crystal  system  theory  remark  ETS − E(gas-phase reactant) [eV]
(CH₃)₂NNH₂(ads) → CH₃N(CH₂)NH₂(ads) + H(ads) on Ru(0001) at a CH₃ precoverage of 5.9 nm⁻²  A = 1.02 nm²  RPBE//rev-vdW-DF2  any barrier to entering the layer is left out  1.19
reaction MoH2Cp2* → MoHCp2* + H* on Mo(110)  -  RPBE//rev-vdW-DF2  it probably has a faster way to split  -2.19
decomposition of surface-bound CH₃CH₂I to surface-bound C₂H₅ and I on Rh(111) already carrying 5.0 I adatoms per nm²  A = 1.01 nm²  rev-vdW-DF2  this method missed its lab check on clean surfaces' barriers; any barrier to entering the layer is left out  0.15
elementary step H₂O₂_ad → 2 OH_ad on Ir(111) with a Cl precoverage of 7.8 × 10¹⁴ atoms/cm²  A = 1.03 nm²  r2SCAN+rVV10//rev-vdW-DF2  the same calculation in rev-vdW-DF2 missed its lab check on clean surfaces' barriers; the saddle has no imaginary mode on a rigid slab; the layer rearranges into a higher form than its reference, and a lower one may exist; the search may have missed a lower arrangement of the layer; any barrier to entering the layer is left out; the saddle is mainly another motion than the bond's breaking  -0.59